Simulation summary

formula	symmetry	case	theory	remark	result
Co3Ga2Ge	Cmmm	-	r²SCAN	-	density of states within about 0.4 eV of the Fermi energy 0.383 states/eV per atom; spin polarisation in the vicinity of the Fermi level 18.52 %; largest single-site spin moment (m_max) 0.765 μ_B
Al2Fe3Si	P63/mmc	(10-10)-oriented surface, slab thickness = 12.4 Å	HISS	-	density of states within about 0.2 eV of the Fermi energy 0.220 states/eV per atom; spin polarisation in the vicinity of the Fermi level -6.91 %; largest single-site spin moment (m_max) 2.814 μ_B
SnNi3Sc2Ge	Pm	-	r²SCAN	-	average bond length from Sn to its 7 closest atoms 2.727 Å; average bond length from Ge to its 7 closest atoms 2.608 Å
Al3Pt	Pnma	(110)-oriented surface, slab thickness = 7.6 Å	HSE12s	-	computed band-gap energy 0.00 eV
IrMn2Sc3Ge3	Amm2	-	PBEsol+DMFT	-	largest long-lived d-shell local moment in the paramagnetic state 3.079 μ_B; largest instantaneous d-shell moment m_inst 3.341 μ_B
CoScBN	P4/nmm	bismuth on the scandium site, site fraction 1/8	r²SCAN	-	density of states within about 0.4 eV of the Fermi energy 0.315 states/eV per atom
Ga2AuPt	-	film, in (110) orientation,, thickness ≈ 9 Å, indices referred to the ordered cell, In substituted for the outermost Ga	MS1	doubtful	density of states within about 0.2 eV of the Fermi energy 0.488 states/eV per atom
ZnLiNaTe2	P3m1	-	r²SCAN+SOC	-	electron effective mass m* 0.14 mₑ
Ru6MoW	P-3m1	neutral antisite molybdenum on the ruthenium sublattice (next to 3 Mo, 8 Ru and 1 W), 48-site supercell, all Δμ = 0 relative to the elemental phases	r²SCAN+SOC	-	E_form 0.57 eV
PtCo2Fe3	P-3m1	(10-10)-oriented surface, slab thickness = 14.0 Å	r²SCAN	-	surface formation energy 2.24 J/m2
ZrHf4C2N3	C2/m	(100)-oriented surface, slab thickness = 9.3 Å	HSE06	-	density of states within about 0.2 eV of the Fermi energy 0.260 states/eV per atom
chalcopyrite CuGaS2	I-42d	Re substituting for Ga, 1 in 8	PBEsol	doubtful: two programs disagree under PBEsol	energy of substitution 3.13 eV
In3Zn8La3	C2/m	-	HSE06	-	density of states within about 0.4 eV of the Fermi energy 0.407 states/eV per atom
Sn3AlCa4	I4/mcm	-	PET-OMat-S (machine-learned potential)	-	elastic stiffness constant C44 21.69 GPa; Poisson's ratio νH in the Hill approximation 0.237; longitudinal sound velocity vl (polycrystalline) 4.198 km/s; aggregate shear-wave velocity VS 2.465 km/s; θD from elastic constants 267.7 K
InGeS3	-	neutral antisite germanium on the sulfur sublattice (site 3 of 3) in a sheet, 30-atom supercell	LDA	doubtful	IP 5.33 eV
InY2La	I-4m2	(100)-oriented surface, slab thickness = 4.8 Å	r²SCAN+SOC	-	vacuum work function 2.75 eV
AlZnRhIr	F-43m	(110)-oriented surface, slab thickness = 10.5 Å	r²SCAN+SOC	-	surface formation energy 2.20 J/m2
Ag4GeSb3Te8	R-3m	neutral antisite germanium on the tellurium sublattice (next to 3 Ag and 3 Sb), 32-site supercell, all Δμ = 0 relative to the elemental phases	r²SCAN	-	E_form 1.13 eV
NiPt4RuSi4	Pm	-	PBEsol	-	volume per atom 14.1 Å³/atom
Ga2AgPtSr	P4/nmm	-	PET-OMat-S (machine-learned potential)	without LO-TO splitting	ω_max(Γ) 182 cm^-1
Ni5Pd2Pt2	C2/m	-	LDA	doubtful: it includes the strain energy of another functional's geometry	formation energy 0.01 eV atom⁻¹
VNbTi4Si4	P4/m	-	r²SCAN	-	volume per atom 14.9 Å³/atom
Pb3Sn2STe4	Imm2	-	r²SCAN	doubtful	electron effective mass m* 0.35 mₑ
Cd2Pb4O4BrCl3	P1	-	rVV10	-	computed band-gap energy 2.17 eV